a TiMoN(110) slab (I4_1md, No. 109) (thickness t = 7.4 Å) was studied in PBEsol, where its work function Φ equals 3.6 eV.

Within PBE, the (11-20) surface of Be3ZnS2Te2 (R3m) (5.8 Å film) is found to have an E_vac − E_VBM of 5.6 eV.

Within HSE06@PBE, a Na2MgCl4(100) slab (Pbam, No. 55) (thickness t = 10.3 Å) is found to have an E_vac − E_VBM of 7.8 eV.

Experimentally, SrAl4 (I4/mmm) has a = 4.46 Å (BaAl4 type (D1_3), X-ray diffraction) and a density of 2.948 g/cm³ (X-ray density). SrAl4 (I4/mmm, No. 139) was studied in PBEsol, where its length of lattice vector a equals 4.413 Å, its length of lattice vector c equals 11.20 Å, its calculated density equals 2.979 g cm⁻³, its mean nearest-neighbour (NN) spacing equals 2.780 Å and its separation of the closest pair of atoms equals 2.592 Å.